Calculated properties

We ran rev-vdW-DF2 on the bond scission of adsorbed CH3F that gives CH3* and F* on ruthenium (0001) (remark: this method missed its lab check) and found that its activation barrier from the adsorbed reactant is 1.32 eV and its energy of the transition state relative to the gas-phase reactant is 1.04 eV.